Computed values

formula & system & method & remark & ΔE of the deepest bound state found vs. the separated reactants [eV] & reaction energy from the most strongly bound state found to the separated products [eV] \\
\hline
AlF3 in amorphous form & ligand transfer F* + AlH(CH3)2 → H* + AlF(CH3)2, which hands H to a top Al atom (originally bonded to 5 F), in-plane supercell area: 1.39 nm2 & ωB97M-V//r2SCAN+rVV10 & not checked against measurements; one site of one small amorphous model & -2.19 & 2.01 \\